First-principles data

Pd7Au2 [P-31m], neutral Pd(Au), 27-atom cell by GGA-PBEsol -> average DOS within approximately ±0.4 eV of the Fermi level 1.504 states/eV per atom
Na3LiWO5 (001) surface [P-1], 14.1 Å film by N12-SX (remark: doubtful: it includes the strain energy of another functional's geometry) -> surface energy per unit area 0.55 J/m2
NaLiCa2In2F12 [P3] by HSE -> enthalpy of mixing ΔH_mix from the P3 end members NaCaInF6 and LiCaInF6 2.697 meV/atom
SrSnF6 [P312], neutral Va(F), 24-atom cell by HSEsol -> calculated largest eigenvalue gap in the neighborhood of the Fermi level 3.961 eV, calculated occupied-unoccupied gap 2.037 eV, total spin moment m_s of the cell 1 Bohr magnetons, largest atomic spin magnetic moment 0.157 Bohr magnetons
ZrNi2Si2 [I4/mmm] by r²SCAN -> average DOS within approximately ±0.4 eV of the Fermi level 0.583 states/eV per atom
Cd3ZnTe4 [P-4m2], Au substituting for Cd (site 1 of 2), 1 in 12 by HSE -> calculated largest eigenvalue gap in the neighborhood of the Fermi level 1.299 eV, calculated occupied-unoccupied gap 0.000 eV
CaIrNi [C2/m], neutral Ir(Ni), 36-atom cell by r²SCAN -> average DOS within approximately ±0.4 eV of the Fermi level 0.668 states/eV per atom
RbLi2YCl6 (11-20) surface [R-3], 6.5 Å film by GGA-PBEsol -> calculated VBM–CBM gap 4.58 eV